DFT results

rev-vdW-DF2 run on cymene adsorbed on Ru(10-15), cymene: p-cymene (remark: this method missed its lab check) finished: ΔE_ads (negative for stable adsorption) = -2.90 eV, formation energy w.r.t. CH4(g) + H2(g) = 5.72 eV
r2SCAN+rVV10//rev-vdW-DF2 run on SiI_ads → I_ads + Si_ads on the (111) surface of copper (remark: not checked against measurements) finished: ΔE of reaction with adsorbates at infinite separation = -0.43 eV
r2SCAN+rVV10//rev-vdW-DF2 run on surface decomposition of MoOI2* to MoI2* + O* on the Si termination of Mo3Si(110) (remark: the same calculation in rev-vdW-DF2 missed its lab check; the saddle has no imaginary mode on a rigid slab) finished: activation barrier relative to the adsorbed reactant = 0.91 eV
rev-vdW-DF2 run on surface reaction SiH2F2_ads → SiHF2_ads + H_ads on single-crystal Mo(111) (remark: this method missed its lab check; it probably has a faster way to split) finished: activation barrier relative to the adsorbed reactant = 0.07 eV, Ea,app (from the gas-phase reactant) = -1.38 eV